- Janus SnSSe (P3m1), sheet, 1 layer: PBE+D3(BJ) (remark: doubtful) ionization potential 6.28 eV